Calculated properties

The reaction O-H* + Hf(NMe2)4 → O-Hf(NMe2)3* + HNMe2 (Hf(NMe2)4 = tetrakis(dimethylamido)hafnium) at a full inhibitor layer of (dimethylamino)trimethylsilane (bound by SiMe3(NMe2) + H* → SiC3H9* + C2H7N; 2.7 per nm²), less one molecule per cell, on amorphous Al2O3 with 7.2 OH per nm² (1.11 nm² cell, gas at 10 Pa) was studied in transition-state theory on rev-vdW-DF2//r²SCAN+rVV10 (remark: not checked against measurements; one patch of a glass that a learned potential made; the slab has a lower form; with estimated vibrations), where its log10(r_net / s⁻¹) per site at 150 °C, competing reactions neglected equals -1.9, its log10(r_net / s⁻¹) per site at 250 °C, competing reactions neglected equals -2.8 and its log10(r_net / s⁻¹) per site at 350 °C, competing reactions neglected equals -3.4.

the gas-phase reaction In(OtBu)3 + H2S → In(OtBu)2(SH) + tBuOH was studied in transition-state theory on PBE0-D3(BJ) (remark: not checked against measurements; the reactants first form a complex; the barrier from the reactants' complex may be much higher; at the collision or kT/h limit), where its log10 of the rate per molecule in s⁻¹ at a co-reactant partial pressure of 100 Pa and 200 °C equals 6.8.

the reaction CCHCCHCHO* + O* → CCHCCHCO* + OH* on the Ru(0001) surface was studied in harmonic transition-state theory on r²SCAN+rVV10//rev-vdW-DF2 (remark: the same calculation in rev-vdW-DF2 missed its lab check on barriers), where its 200 °C forward rate constant per site at unit coverages, log10(k/s⁻¹) equals -3.0, its 300 °C forward rate constant per site at unit coverages, log10(k/s⁻¹) equals -0.2, its 400 °C forward rate constant per site at unit coverages, log10(k/s⁻¹) equals 1.7 and its 300 °C reverse rate constant per site at unit coverages, log10(k/s⁻¹) equals 2.7.

Within unimolecular rate theory on PBE0-D3(BJ), gaseous Ru(EtCp)2 (N2 bath gas at 100 Pa, reactant at 10 Pa) (remark: the same calculation in ωB97M-V missed its lab check on main-group rates) is found to have a log10 of the upper-bound overall first-order rate of one-step unimolecular decomposition in s⁻¹ at 100 °C of -26.6, a log10 of the upper-bound overall first-order rate of one-step unimolecular decomposition in s⁻¹ at 200 °C of -16.8, a log10 of the upper-bound overall first-order rate of one-step unimolecular decomposition in s⁻¹ at 300 °C of -10.4, a log10 of the upper-bound overall first-order rate of one-step unimolecular decomposition in s⁻¹ at 400 °C of -5.9 and a temperature where the upper bound to the summed rate of one-step unimolecular decomposition pathways equals 0.01 s⁻¹ of 520 °C.

Within optB88-vdW//rev-vdW-DF2, Mo(CH2CHCH2)(CO)_ads on molybdenum (110) (remark: the same calculation in rev-vdW-DF2 missed its lab check) is found to have a formation energy ΔEf with respect to solid molybdenum and gaseous CH4, H2O and H2 of 2.54 eV.

Within transition-state theory on CCSD(T)//PBE0-D3(BJ), the gas-phase reaction SnH3(tBu) → SnH2 + isobutane (remark: not checked against measurements) is found to have a decadic logarithm of k∞ in s⁻¹ at a temperature of 200 °C of -9.1, a decadic logarithm of k∞ in s⁻¹ at a temperature of 300 °C of -5.0 and a decadic logarithm of k∞ in s⁻¹ at a temperature of 400 °C of -2.2.

the reactant complex of the gas-phase abstraction Rh(EtCp)(chd) + H → Rh(cyclo[C(CH2CH2)CHCHCHCH])(chd) + H2 (doublet; chd: 1,3-cyclohexadiene) was studied in PW6B95-D3(BJ)//ωB97X-D3(BJ) (remark: not checked against measurements), where its H_rel (298 K, separated reactants as zero) equals -107.7 kJ/mol.

The reaction O-H* + Hf(NEtMe)4 → O-Hf(NEtMe)3* + HNEtMe (first ligand exchange) on hydroxylated wurtzite ZnO(10-10), with 3.0 terminal OH, 3.0 bridging OH and 3.0 H2O per nm² (1.34 nm² cell) was studied in HSE06-D3(BJ)//r²SCAN+rVV10 (remark: not checked against measurements; includes a rearrangement after desorption), where its desorption energy E_des (gaseous product) equals -0.31 eV.

Within PBEsol ΔSCF on r²SCAN+rVV10 geometries, a surface Ir atom (bonded to O and 9 Ir, and to Zr of the adsorbate; 1.2 Å below the adsorbate-free surface's top heavy atom) beside intact adsorbed ZrCl4 on Ir(111), with a quarter layer of O in fcc hollows (2×2) (coverage 0.98 per nm²) (remark: its lab check passed, but had no case like this) is found to have an EB(Ir 4f7/2) (EF = 0, calibrated to one experimental line) of 60.66 eV and an Ir 4f7/2 relative binding energy (substrate line set to zero) of -0.15 eV.

an interstitial O2 molecule in amorphous In-Ga-Zn oxide (In:Ga:Zn = 1:4:1) (at a site beside a void where it rests at charge 0 as a triplet O2 molecule, with O bonded to Zn at 2.44 Å, and O bonded to no metal) was studied in r²SCAN (remark: a learned potential made the glass; not checked against measurements, and a related check on crystals missed; one site in one model), where its (0/-2) CTL below the CBM equals 0.71 eV, its (0/-1) CTL below the CBM equals 0.49 eV and its (-1/-2) CTL below the CBM equals 0.94 eV.

Within r²SCAN+rVV10, (3-aminopropyl)triethoxysilane adsorbed on amorphous Si3N4 with 4.3 NH2 and 4.3 NH per nm² (coverage 0.43 per nm², intact) (remark: one small patch, and a learned potential made the glass; the surface is metastable, as it has a lower form; a bond of the surface opens) is found to have a net Bader charge of the adsorbate of -0.01 e and an adsorbate-induced shift of the vacuum level of -0.20 eV.

K adatom on a free-standing 1H-TaS2 monolayer with a V_S2 column vacancy (top and bottom S of the same column missing) was studied in r²SCAN+rVV10 on rev-vdW-DF2 geometries (remark: this method missed its lab check; noisy, as this method makes the sheet falsely magnetic), where its energy of the transition state for crossing the sheet, with the free atom as zero equals 1.09 eV and its energy change from an adatom on the pristine sheet to the transition state for crossing the sheet equals 4.59 eV.

Within rev-vdW-DF2//r²SCAN+rVV10, the reaction PH3(g) → PH2* + H* (dissociative adsorption) at the two atoms of one dimer (bare Si and bare Si) on clean Si0.75Ge0.25(001)-2×1, strained to the lattice of Si (−1.0%) (2.36 nm² cell) (remark: not checked against measurements; one random arrangement of the alloy) is found to have a binding energy before reaction (negative if bound) of -1.22 eV and an energy of the product relative to the separated reactants of -2.06 eV.

Within r²SCAN, an O atom (bonded to 4 In; to 3 In without the defect; 2.66 Å from the defect) at interstitial H (charge -1; as H on metal; nearest metals In at 1.8 Å, In at 2.1 Å, In at 2.8 Å, In at 2.8 Å and In at 2.8 Å) in a-In–Ga–Zn–O with cation ratio In:Ga:Zn = 10:1:1 (remark: not checked against measurements; a learned potential made the glass; usually not the lowest form at this charge; without the cell's charged background, about 0.2 eV higher per unit of positive charge; with the core hole its sign may differ) is found to have an O 1s XPS binding energy shift (initial-state approximation) referenced to the mean of all O sites in the defect-free film of -0.17 eV and an initial-state O 1s core-level binding energy shift relative to the same atom in the defect-free structure of -0.05 eV.

Within r²SCAN, a Ga atom (bonded to 4 O; 3.63 Å from the defect) at an O vacancy (charge 0; the missing O was bonded to 1 In, 2 Ga and 1 Zn; nearest metals In at 1.4 Å, Ga at 1.8 Å, Zn at 2.5 Å, Ga at 2.5 Å and Ga at 3.5 Å) in a-In–Ga–Zn–O with cation ratio In:Ga:Zn = 1:2:1 (remark: such values missed their lab check; a learned potential made the glass; the sign means little, as η is near 1) is found to have a ⁷¹Ga quadrupolar coupling constant C_Q of 10.4 MHz and an EFG tensor asymmetry of 0.97.

the first intermediate in the aqueous cleavage of the Si-O bond of Si(OH)F2-OH by HF with H3O⁺ (3 further explicit waters, etchant at 1 mol/L, its parts already together, associative path; at this point: adduct) was studied in ωB97M-V/SMD//B3LYP-D4, where its Si-O WBO (bond to leaving group) equals 0.64, its IAO atomic charge at the Si centre equals 2.02 e and its q_IAO(leaving O) equals -0.84 e.

the gas-phase reaction Hf(N(CH3)2)3Cp → Hf(CH3NCH2)(N(CH3)2)Cp + HN(CH3)2 was studied in r²SCAN-D4//PBE0-D3(BJ) (remark: the same calculation in ωB97M-V missed its lab check on main-group barriers; the saddle lies below the separated products), where its ΔH‡(298 K), single step equals 126.4 kJ/mol.

the CrBr2⁺ + Br + 2e⁻ channel in electron ionization of gaseous CrBr3 was studied in B2GP-PLYP-D3(BJ)//ωB97X-D3(BJ) (remark: not checked against measurements; spin-contaminated), where its thermochemical threshold at 0 K equals 11.58 eV.

Pt2Si in I4/mmm ((100) top surface, current along [010], single crystal with fully diffuse surfaces) was studied in r²SCAN + a Boltzmann size-effect model (remark: not checked against measurements; its bulk resistivity comes from a calculation that missed its lab check), where its film resistivity ρ at t = 5 nm, T = 295 K equals 16.7 micro-ohm cm, its film resistivity ρ at t = 10 nm, T = 295 K equals 11.6 micro-ohm cm and its film resistivity ρ at t = 20 nm, T = 295 K equals 8.53 micro-ohm cm.

A neutral Sb atom on Si's site in hydrogen-terminated Si(110) surface (periodic cell with a 1.25 nm² cross section) was studied in r²SCAN+rVV10 (remark: its k-points omit Γ, so the gap may be too wide), where its highest occupied level of the slab (with Sb in the top atomic layer, without that site's H, relative to vacuum) equals -5.05 eV and its lowest unoccupied level of the slab (with Sb in the top atomic layer, without that site's H, relative to vacuum) equals -3.56 eV.

Within optB88-vdW//rev-vdW-DF2, the elementary step SiFI3* → SiI3* + F* on the Ni-terminated (100) surface of δ-Ni2Si (axes b < a < c) (remark: the same calculation in rev-vdW-DF2 missed its lab check; only an estimate, as no saddle converged; further bonds break past the saddle) is found to have a reaction barrier measured from the adsorbed reactant of 0.56 eV and an apparent activation energy relative to the gas-phase reactant of -1.27 eV.

An O atom (bonded to 2 In and 2 Zn; 3.03 Å from the defect) at an O vacancy holding two H (charge +2; as one H on metal and a hydroxyl; the missing O was bonded to 1 In and 3 Zn; nearest metals Zn at 1.9 Å, Zn at 1.9 Å, In at 2.4 Å, Zn at 2.5 Å and Zn at 3.0 Å) in amorphous In-Zn-O with In:Zn = 1:3 was studied in HSE06 on r²SCAN geometries (remark: such values missed their lab check; a learned potential made the glass), where its C_Q(¹⁷O) equals -1.84 MHz.

Substitutional Y on the Ti site in anatase (TiO2) (lowest-energy structure taken separately for each charge) was studied in HSE (remark: not checked against measurements), where its hydrostatic strain-induced shift in formation energy for charge state q = -1 at ΔV/V = -1.5%, with EF at the valence band maximum equals 294 meV, its strain-induced shift in formation energy under -2% in-plane biaxial strain on (001), q = -1, EF = E_VBM equals 386 meV and its change in defect formation energy at -1% strain under uniaxial stress along [100], charge state -1, Fermi level at the VBM equals 79 meV.

Within transition-state theory on RPBE//r²SCAN+rVV10, the reaction N (adatom) + As (top layer) → N (top layer) + As (adatom) (an adatom's exchange into the top layer) on clean GaAs(110) surface (1.35 nm² slab cell) (remark: not checked against measurements) is found to have a log₁₀ of the first-order rate constant for crossing the barrier from an intermediate, in s⁻¹, at 400 °C of 3.9, a log₁₀ of the first-order rate constant for crossing the barrier from an intermediate, in s⁻¹, at 550 °C of 5.5 and a log₁₀ of the first-order rate constant for crossing the barrier from an intermediate, in s⁻¹, at 700 °C of 6.6.

Interstitial Al in monoclinic As2Se3 (Δμi = 0 for all elements, relative to the elemental phases) was studied in rev-vdW-DF2 with HSE06 band edges (remark: a lower state may be missing; not checked against measurements), where its formation energy ΔEf with the Fermi level at the center of the bandgap equals -0.02 eV and its most stable charge state with the Fermi level at midgap equals 1 e.

Sr-doped antipolar orthorhombic Pbca ZrO2 with 3.12% Sr on the cation sites and 1.56% charge-compensating O vacancies on the O sites (Zr31SrO63 SQS supercell, one configuration, matched to the polar phase's (111) plane at -1% biaxial strain, own lowest-energy orientation) was studied in r²SCAN+rVV10, where its cell volume normalized per cation site equals 33.67 Å³ and its in-plane film stress, averaged over the two in-plane directions (tensile > 0) equals -2.6 GPa.

The reaction HfCl4 → HfCl3* + Cl* (opening one of the surface's Si-O bonds) on dried amorphous SiO2, with strained, exposed Si and 1.4 free OH per nm² (1.45 nm² cell) was studied in r²SCAN+rVV10 (remark: one patch of a glass that a learned potential made; the slab has a lower form), where its length of the new Hf-O bond in the product equals 1.90 Å and its length of the new Cl-Si bond in the product equals 2.03 Å.

Within r²SCAN+rVV10, the reaction AsH3(g) → AsH2* + H* (dissociative adsorption) at the two atoms of one dimer (bare Ge and bare Ge) on clean Si(001)-2×1, with its top three layers of Ge (2.36 nm² cell) (remark: not checked against measurements) is found to have a binding energy before reaction (negative if bound) of -0.84 eV and an energy of the product relative to the separated reactants of -1.73 eV.

Within LAK on r²SCAN geometries, a Zn atom (bonded to 4 O; 2.58 Å from the defect) at an O vacancy holding one H (charge +1; as H on metal; the missing O was bonded to 1 In, 1 Ga and 2 Zn; nearest metals Ga at 1.8 Å, Zn at 1.9 Å, In at 2.4 Å, Zn at 2.6 Å and Ga at 3.6 Å) in a-In–Ga–Zn–O with cation ratio In:Ga:Zn = 1:3:2 (remark: such values missed their lab check; a learned potential made the glass) is found to have an electric quadrupole interaction constant C_Q(⁶⁷Zn) of 26.5 MHz.

Within rev-vdW-DF2//r²SCAN+rVV10, the reaction [C5H7O2]* + MoF6 → F* + [C5H7O2]MoF5* at a full inhibitor layer of acetylacetone (enol) (bound by Hacac → C5H7O2* + ½ H2; 3.4 per nm²) on clean (100) surface of TiN (lateral cell area: 1.78 nm²) (remark: not checked against measurements; from a constrained structure, not a true saddle; its electronic state is in doubt) is found to have an ETS relative to the separated reactants of 1.47 eV.

Within HSE06 ΔSCF on r²SCAN geometries, an O atom (neighbours Ga at 1.86 Å (which has 4 O), In at 2.20 Å (6 O), In at 2.22 Å (5 O), In at 2.29 Å (5 O)) in low-density non-crystalline InGaZnO4 (mass density 5.53 g/cm³) (defect-free, melt-quenched sample 1) (remark: not checked against measurements; a learned potential made the glass) is found to have a ΔEB(O 1s) with respect to the pristine-film O average of 0.44 eV.

Within ωB97M-V//ωB97X-D3(BJ), the gas-phase dissociation AlH(NMe3) → Al(NMe3) + H (remark: not checked against measurements) is found to have a bond dissociation energy (BDE) at 0 K of 3.22 eV.